DFT results

tetragonal O4Pd2Y in I41/a, at the r2SCAN equilibrium geometry; r²SCAN with spin–orbit coupling + Boltzmann transport with a constant mean free path (remark: the same calculation in r2SCAN missed its lab check; the mean Hall coefficient's sign depends on the scattering that is assumed; so anisotropic that a polycrystal's value can lie far from the mean; numerically unsure, as it hardly conducts in one direction); ordinary weak-field Hall coefficient at 295 K (negative if electron-like) (field along a): 3.24 ×10⁻¹⁰ m³/C; ordinary weak-field Hall coefficient at 295 K (negative if electron-like) (field along c): 0.385 ×10⁻¹⁰ m³/C; ordinary weak-field Hall coefficient at 295 K (negative if electron-like) (averaged over directions): 2.29 ×10⁻¹⁰ m³/C
orthorhombic RhSn2 in Cmce, r²SCAN geometry, b < c < a setting; PBEsol + Boltzmann transport with a constant mean free path (remark: the same calculation in r2SCAN missed its lab check; so anisotropic that a polycrystal's value can lie far from the mean); ordinary weak-field Hall coefficient at 295 K (negative if electron-like) (field along a): 0.047 ×10⁻¹⁰ m³/C; ordinary weak-field Hall coefficient at 295 K (negative if electron-like) (field along b): 9.69 ×10⁻¹⁰ m³/C; ordinary weak-field Hall coefficient at 295 K (negative if electron-like) (field along c): 7.17 ×10⁻¹⁰ m³/C; ordinary weak-field Hall coefficient at 295 K (negative if electron-like) (averaged over directions): 5.63 ×10⁻¹⁰ m³/C
trigonal Al2H2Sr in P-3m1, at the r2SCAN equilibrium geometry; LAK + Boltzmann transport with a constant mean free path (remark: the same calculation in r2SCAN missed its lab check; its Fermi surface is small, so slight doping could change this greatly; the mean Hall coefficient's sign depends on the scattering that is assumed); ordinary weak-field Hall coefficient at 295 K (negative if electron-like) (field along a): -145 ×10⁻¹⁰ m³/C; ordinary weak-field Hall coefficient at 295 K (negative if electron-like) (field along c): 61.2 ×10⁻¹⁰ m³/C; ordinary weak-field Hall coefficient at 295 K (negative if electron-like) (averaged over directions): -76.3 ×10⁻¹⁰ m³/C
CsCu4S3 in P4/mmm, r2SCAN structure; r²SCAN + Boltzmann transport with a constant relaxation time (remark: this method missed its lab check on Hall coefficients for a constant mean free path; so anisotropic that a polycrystal's value can lie far from the mean); ordinary weak-field Hall coefficient at 295 K (negative if electron-like) (field along a): 5.00 ×10⁻¹⁰ m³/C; ordinary weak-field Hall coefficient at 295 K (negative if electron-like) (field along c): 6.22 ×10⁻¹⁰ m³/C; ordinary weak-field Hall coefficient at 295 K (negative if electron-like) (averaged over directions): 5.41 ×10⁻¹⁰ m³/C
Cr3Si-type HgZr3, at the r2SCAN equilibrium geometry; PBEsol + Boltzmann transport with a constant mean free path (remark: the same calculation in r2SCAN missed its lab check); ordinary weak-field Hall coefficient at 295 K (negative if electron-like): 5.39 ×10⁻¹⁰ m³/C
cubic CdNa2Pb in F-43m; PBEsol + Boltzmann transport with electron-phonon scattering (remark: the same calculation in r2SCAN missed its lab check on Hall coefficients for a constant mean free path); ordinary weak-field Hall coefficient at 295 K (negative if electron-like): -24.1 ×10⁻¹⁰ m³/C; phonon-limited Hall mobility at 295 K: 92 cm²/(V s)
dhcp La in P63/mmc, r2SCAN structure; HSE06 + Boltzmann transport with a constant mean free path (remark: the same calculation in r2SCAN missed its lab check; the structure isn't fully relaxed; the lattice has imaginary phonons at 295 K in one or more functionals); ordinary weak-field Hall coefficient at 295 K (negative if electron-like) (field along a): -1.34 ×10⁻¹⁰ m³/C; ordinary weak-field Hall coefficient at 295 K (negative if electron-like) (field along c): -1.96 ×10⁻¹⁰ m³/C; ordinary weak-field Hall coefficient at 295 K (negative if electron-like) (averaged over directions): -1.55 ×10⁻¹⁰ m³/C
MnP-type MoAs in Pnma, r2SCAN structure, axes b < a < c; PBEsol + Boltzmann transport with a constant relaxation time (remark: the same calculation in r2SCAN missed its lab check on Hall coefficients for a constant mean free path); ordinary weak-field Hall coefficient at 295 K (negative if electron-like) (field along a): -1.29 ×10⁻¹⁰ m³/C; ordinary weak-field Hall coefficient at 295 K (negative if electron-like) (field along b): -3.96 ×10⁻¹⁰ m³/C; ordinary weak-field Hall coefficient at 295 K (negative if electron-like) (field along c): 3.16 ×10⁻¹⁰ m³/C; ordinary weak-field Hall coefficient at 295 K (negative if electron-like) (averaged over directions): -0.696 ×10⁻¹⁰ m³/C
tetragonal Ge3Ta5 in I4/mcm, at the r2SCAN equilibrium geometry; HSE06 + Boltzmann transport with a constant relaxation time (remark: the same calculation in r2SCAN missed its lab check on Hall coefficients for a constant mean free path; the mean Hall coefficient's sign depends on the scattering that is assumed); ordinary weak-field Hall coefficient at 295 K (negative if electron-like) (field along a): -7.12 ×10⁻¹⁰ m³/C; ordinary weak-field Hall coefficient at 295 K (negative if electron-like) (field along c): 24.4 ×10⁻¹⁰ m³/C; ordinary weak-field Hall coefficient at 295 K (negative if electron-like) (averaged over directions): 3.40 ×10⁻¹⁰ m³/C
cubic AuLi2Sb in F-43m, at the r2SCAN equilibrium geometry; LAK + Boltzmann transport with a constant mean free path (remark: the same calculation in r2SCAN missed its lab check; the lattice has imaginary phonons at 295 K in one or more functionals); ordinary weak-field Hall coefficient at 295 K (negative if electron-like): -47.1 ×10⁻¹⁰ m³/C
Lu2MgGe2 in P4/mbm, r2SCAN structure; PBEsol + Boltzmann transport with a constant relaxation time (remark: the same calculation in r2SCAN missed its lab check on Hall coefficients for a constant mean free path); ordinary weak-field Hall coefficient at 295 K (negative if electron-like) (field along a): 0.712 ×10⁻¹⁰ m³/C; ordinary weak-field Hall coefficient at 295 K (negative if electron-like) (field along c): 14.1 ×10⁻¹⁰ m³/C; ordinary weak-field Hall coefficient at 295 K (negative if electron-like) (averaged over directions): 5.18 ×10⁻¹⁰ m³/C
orthorhombic Al2Sn2Sr3 in Immm, structure optimized with r2SCAN, axes chosen so that c > b > a; r²SCAN with spin–orbit coupling + Boltzmann transport with a constant mean free path (remark: the same calculation in r2SCAN missed its lab check; a component's sign depends on the scattering that is assumed; so anisotropic that a polycrystal's value can lie far from the mean); ordinary weak-field Hall coefficient at 295 K (negative if electron-like) (field along a): -2.82 ×10⁻¹⁰ m³/C; ordinary weak-field Hall coefficient at 295 K (negative if electron-like) (field along b): 0.478 ×10⁻¹⁰ m³/C; ordinary weak-field Hall coefficient at 295 K (negative if electron-like) (field along c): 2.89 ×10⁻¹⁰ m³/C; ordinary weak-field Hall coefficient at 295 K (negative if electron-like) (averaged over directions): 0.182 ×10⁻¹⁰ m³/C
LuRu2Si2 in I4/mmm, r2SCAN structure; r²SCAN + Boltzmann transport with a constant mean free path (remark: this method missed its lab check); ordinary weak-field Hall coefficient at 295 K (negative if electron-like) (field along a): 1.86 ×10⁻¹⁰ m³/C; ordinary weak-field Hall coefficient at 295 K (negative if electron-like) (field along c): 0.985 ×10⁻¹⁰ m³/C; ordinary weak-field Hall coefficient at 295 K (negative if electron-like) (averaged over directions): 1.57 ×10⁻¹⁰ m³/C
B20 CoSi in P213, r2SCAN structure; HSE06 + Boltzmann transport with a constant mean free path (remark: the same calculation in r2SCAN missed its lab check; its Fermi surface is small, so slight doping could change this greatly; may not be converged); ordinary weak-field Hall coefficient at 295 K (negative if electron-like): -190 ×10⁻¹⁰ m³/C
rhombohedral Ag2Al7Ca3 in R-3m, at the r2SCAN equilibrium geometry; r²SCAN + Boltzmann transport with a constant mean free path (remark: this method missed its lab check; the mean Hall coefficient's sign depends on the scattering that is assumed; the bands' parts of the mean Hall coefficient nearly cancel, so unequal scattering could change even its sign); ordinary weak-field Hall coefficient at 295 K (negative if electron-like) (field along a): -0.962 ×10⁻¹⁰ m³/C; ordinary weak-field Hall coefficient at 295 K (negative if electron-like) (field along c): 1.66 ×10⁻¹⁰ m³/C; ordinary weak-field Hall coefficient at 295 K (negative if electron-like) (averaged over directions): -0.088 ×10⁻¹⁰ m³/C
orthorhombic In11Sr3 in Immm, structure optimized with r2SCAN, axes chosen so that c > b > a; PBEsol + Boltzmann transport with a constant mean free path (remark: the same calculation in r2SCAN missed its lab check; a component's sign depends on the scattering that is assumed); ordinary weak-field Hall coefficient at 295 K (negative if electron-like) (field along a): 2.71 ×10⁻¹⁰ m³/C; ordinary weak-field Hall coefficient at 295 K (negative if electron-like) (field along b): 4.21 ×10⁻¹⁰ m³/C; ordinary weak-field Hall coefficient at 295 K (negative if electron-like) (field along c): -1.63 ×10⁻¹⁰ m³/C; ordinary weak-field Hall coefficient at 295 K (negative if electron-like) (averaged over directions): 1.76 ×10⁻¹⁰ m³/C
PdCd in P4/mmm, r2SCAN structure; r²SCAN + Boltzmann transport with a constant mean free path (remark: this method missed its lab check; the mean Hall coefficient's sign depends on the scattering that is assumed; the bands' parts of the mean Hall coefficient nearly cancel, so unequal scattering could change even its sign); ordinary weak-field Hall coefficient at 295 K (negative if electron-like) (field along a): -0.440 ×10⁻¹⁰ m³/C; ordinary weak-field Hall coefficient at 295 K (negative if electron-like) (field along c): 0.817 ×10⁻¹⁰ m³/C; ordinary weak-field Hall coefficient at 295 K (negative if electron-like) (averaged over directions): -0.021 ×10⁻¹⁰ m³/C
hexagonal LiPt in P-6m2, at the r2SCAN equilibrium geometry; PBEsol + Boltzmann transport with a constant mean free path (remark: the same calculation in r2SCAN missed its lab check; the mean Hall coefficient's sign depends on the scattering that is assumed; so anisotropic that a polycrystal's value can lie far from the mean); ordinary weak-field Hall coefficient at 295 K (negative if electron-like) (field along a): -1.59 ×10⁻¹⁰ m³/C; ordinary weak-field Hall coefficient at 295 K (negative if electron-like) (field along c): 1.18 ×10⁻¹⁰ m³/C; ordinary weak-field Hall coefficient at 295 K (negative if electron-like) (averaged over directions): -0.668 ×10⁻¹⁰ m³/C
K6ZnBi5 in Pmmn, r2SCAN structure, axes a < c < b; r²SCAN + Boltzmann transport with a constant mean free path (remark: this method missed its lab check; without dispersion, so weakly bound layers or chains may lie too far apart; its Fermi surface is small, so slight doping could change this greatly; the mean Hall coefficient's sign depends on the scattering that is assumed; so anisotropic that a polycrystal's value can lie far from the mean; numerically unsure, as it hardly conducts in one direction); ordinary weak-field Hall coefficient at 295 K (negative if electron-like) (field along a): 455 ×10⁻¹⁰ m³/C; ordinary weak-field Hall coefficient at 295 K (negative if electron-like) (field along b): 66.5 ×10⁻¹⁰ m³/C; ordinary weak-field Hall coefficient at 295 K (negative if electron-like) (field along c): 43.4 ×10⁻¹⁰ m³/C; ordinary weak-field Hall coefficient at 295 K (negative if electron-like) (averaged over directions): 188 ×10⁻¹⁰ m³/C
NiAs-type ScTe in P63/mmc, r2SCAN structure; HSE06 + Boltzmann transport with a constant mean free path (remark: the same calculation in r2SCAN missed its lab check; without dispersion, so weakly bound layers or chains may lie too far apart; so anisotropic that a polycrystal's value can lie far from the mean); ordinary weak-field Hall coefficient at 295 K (negative if electron-like) (field along a): -1.87 ×10⁻¹⁰ m³/C; ordinary weak-field Hall coefficient at 295 K (negative if electron-like) (field along c): 10.9 ×10⁻¹⁰ m³/C; ordinary weak-field Hall coefficient at 295 K (negative if electron-like) (averaged over directions): 2.40 ×10⁻¹⁰ m³/C
SrSn3 in R-3m, r2SCAN structure; HSE06 + Boltzmann transport with a constant mean free path (remark: the same calculation in r2SCAN missed its lab check); ordinary weak-field Hall coefficient at 295 K (negative if electron-like) (field along a): 7.67 ×10⁻¹⁰ m³/C; ordinary weak-field Hall coefficient at 295 K (negative if electron-like) (field along c): 6.29 ×10⁻¹⁰ m³/C; ordinary weak-field Hall coefficient at 295 K (negative if electron-like) (averaged over directions): 7.21 ×10⁻¹⁰ m³/C
orthorhombic AlCaPd in Pbcm, r2SCAN-relaxed structure, c < a < b; r²SCAN + Boltzmann transport with a constant relaxation time (remark: this method missed its lab check on Hall coefficients for a constant mean free path; so anisotropic that a polycrystal's value can lie far from the mean); ordinary weak-field Hall coefficient at 295 K (negative if electron-like) (field along a): 0.065 ×10⁻¹⁰ m³/C; ordinary weak-field Hall coefficient at 295 K (negative if electron-like) (field along b): -6.57 ×10⁻¹⁰ m³/C; ordinary weak-field Hall coefficient at 295 K (negative if electron-like) (field along c): -7.83 ×10⁻¹⁰ m³/C; ordinary weak-field Hall coefficient at 295 K (negative if electron-like) (averaged over directions): -4.78 ×10⁻¹⁰ m³/C
Heusler GaNi2Zr in Fm-3m, at the r2SCAN equilibrium geometry; r²SCAN with spin–orbit coupling + Boltzmann transport with a constant relaxation time (remark: the same calculation in r2SCAN missed its lab check on Hall coefficients for a constant mean free path; the lattice has imaginary phonons at 295 K in one or more functionals; the mean Hall coefficient's sign depends on the scattering that is assumed); ordinary weak-field Hall coefficient at 295 K (negative if electron-like): 0.241 ×10⁻¹⁰ m³/C
orthorhombic RhTaTe4 in Pmn21, structure optimized with r2SCAN, axes chosen so that c > b > a; LAK + Boltzmann transport with a constant mean free path (remark: the same calculation in r2SCAN missed its lab check; without dispersion, so weakly bound layers or chains may lie too far apart; its Fermi surface is small, so slight doping could change this greatly; so anisotropic that a polycrystal's value can lie far from the mean); ordinary weak-field Hall coefficient at 295 K (negative if electron-like) (field along a): 381 ×10⁻¹⁰ m³/C; ordinary weak-field Hall coefficient at 295 K (negative if electron-like) (field along b): 147 ×10⁻¹⁰ m³/C; ordinary weak-field Hall coefficient at 295 K (negative if electron-like) (field along c): -124 ×10⁻¹⁰ m³/C; ordinary weak-field Hall coefficient at 295 K (negative if electron-like) (averaged over directions): 135 ×10⁻¹⁰ m³/C
tetragonal NaSn5 in P-421m, at the r2SCAN equilibrium geometry; LAK + Boltzmann transport with a constant relaxation time (remark: the same calculation in r2SCAN missed its lab check on Hall coefficients for a constant mean free path; so anisotropic that a polycrystal's value can lie far from the mean; numerically unsure, as it hardly conducts in one direction); ordinary weak-field Hall coefficient at 295 K (negative if electron-like) (field along a): -5.68 ×10⁻¹⁰ m³/C; ordinary weak-field Hall coefficient at 295 K (negative if electron-like) (field along c): -0.556 ×10⁻¹⁰ m³/C; ordinary weak-field Hall coefficient at 295 K (negative if electron-like) (averaged over directions): -3.97 ×10⁻¹⁰ m³/C
hexagonal Ag5Sr in P6/mmm, at the r2SCAN equilibrium geometry; HSE06 + Boltzmann transport with a constant relaxation time (remark: the same calculation in r2SCAN missed its lab check on Hall coefficients for a constant mean free path); ordinary weak-field Hall coefficient at 295 K (negative if electron-like) (field along a): -0.553 ×10⁻¹⁰ m³/C; ordinary weak-field Hall coefficient at 295 K (negative if electron-like) (field along c): -2.61 ×10⁻¹⁰ m³/C; ordinary weak-field Hall coefficient at 295 K (negative if electron-like) (averaged over directions): -1.24 ×10⁻¹⁰ m³/C
hexagonal AsHgK in P63/mmc, at the r2SCAN equilibrium geometry; r²SCAN + Boltzmann transport with a constant relaxation time (remark: this method missed its lab check on Hall coefficients for a constant mean free path; without dispersion, so weakly bound layers or chains may lie too far apart; its Fermi surface is small, so slight doping could change this greatly; it has a gap, or nearly one, in some functional, so may be no metal; the mean Hall coefficient's sign depends on the scattering that is assumed; may not be converged; so anisotropic that a polycrystal's value can lie far from the mean); ordinary weak-field Hall coefficient at 295 K (negative if electron-like) (field along a): -358 ×10⁻¹⁰ m³/C; ordinary weak-field Hall coefficient at 295 K (negative if electron-like) (field along c): -1240 ×10⁻¹⁰ m³/C; ordinary weak-field Hall coefficient at 295 K (negative if electron-like) (averaged over directions): -650 ×10⁻¹⁰ m³/C
YMgIn in P-62m, r2SCAN structure; r²SCAN with spin–orbit coupling + Boltzmann transport with a constant mean free path (remark: the same calculation in r2SCAN missed its lab check; the mean Hall coefficient's sign depends on the scattering that is assumed; so anisotropic that a polycrystal's value can lie far from the mean); ordinary weak-field Hall coefficient at 295 K (negative if electron-like) (field along a): -47.4 ×10⁻¹⁰ m³/C; ordinary weak-field Hall coefficient at 295 K (negative if electron-like) (field along c): 41.5 ×10⁻¹⁰ m³/C; ordinary weak-field Hall coefficient at 295 K (negative if electron-like) (averaged over directions): -17.8 ×10⁻¹⁰ m³/C
hexagonal LaRu3Si2 in P6/mmm, at the r2SCAN equilibrium geometry; r²SCAN + Boltzmann transport with a constant mean free path (remark: this method missed its lab check; the mean Hall coefficient's sign depends on the scattering that is assumed; so anisotropic that a polycrystal's value can lie far from the mean); ordinary weak-field Hall coefficient at 295 K (negative if electron-like) (field along a): 1.85 ×10⁻¹⁰ m³/C; ordinary weak-field Hall coefficient at 295 K (negative if electron-like) (field along c): -16.9 ×10⁻¹⁰ m³/C; ordinary weak-field Hall coefficient at 295 K (negative if electron-like) (averaged over directions): -4.41 ×10⁻¹⁰ m³/C
orthorhombic Ca2CdPd2 in Immm, structure optimized with r2SCAN, axes chosen so that c > b > a; HSE06 + Boltzmann transport with a constant mean free path (remark: the same calculation in r2SCAN missed its lab check); ordinary weak-field Hall coefficient at 295 K (negative if electron-like) (field along a): -0.160 ×10⁻¹⁰ m³/C; ordinary weak-field Hall coefficient at 295 K (negative if electron-like) (field along b): -0.537 ×10⁻¹⁰ m³/C; ordinary weak-field Hall coefficient at 295 K (negative if electron-like) (field along c): -0.746 ×10⁻¹⁰ m³/C; ordinary weak-field Hall coefficient at 295 K (negative if electron-like) (averaged over directions): -0.481 ×10⁻¹⁰ m³/C
hexagonal BaPt in P63/mmc; PBEsol + Boltzmann transport with electron-phonon scattering (remark: the same calculation in r2SCAN missed its lab check on Hall coefficients for a constant mean free path); ordinary weak-field Hall coefficient at 295 K (negative if electron-like) (field along a): 18.7 ×10⁻¹⁰ m³/C; ordinary weak-field Hall coefficient at 295 K (negative if electron-like) (field along c): 9.05 ×10⁻¹⁰ m³/C; ordinary weak-field Hall coefficient at 295 K (negative if electron-like) (averaged over directions): 15.5 ×10⁻¹⁰ m³/C; phonon-limited Hall mobility at 295 K (from the means over directions): 56 cm²/(V s)
tetragonal K2Mg5Sn3 in I4/mmm, at the r2SCAN equilibrium geometry; PBEsol + Boltzmann transport with a constant relaxation time (remark: the same calculation in r2SCAN missed its lab check on Hall coefficients for a constant mean free path; a component's sign depends on the scattering that is assumed; so anisotropic that a polycrystal's value can lie far from the mean; numerically unsure, as it hardly conducts in one direction); ordinary weak-field Hall coefficient at 295 K (negative if electron-like) (field along a): -9.84 ×10⁻¹⁰ m³/C; ordinary weak-field Hall coefficient at 295 K (negative if electron-like) (field along c): 24.7 ×10⁻¹⁰ m³/C; ordinary weak-field Hall coefficient at 295 K (negative if electron-like) (averaged over directions): 1.66 ×10⁻¹⁰ m³/C